Calculated properties

Task: estimate the a search for surface states (r2SCAN) result for orthorhombic CaTiO3 in Pnma (face: (0 1 0)).
Answer: theoretical electronic gap of the surface 1.76 eV

Task: estimate the a search for surface states (r2SCAN) result for As1 Ge2 Mg2 P3 in C2, monoclinic (face: (1 1 -1)).
Answer: theoretical electronic gap of the surface 1.06 eV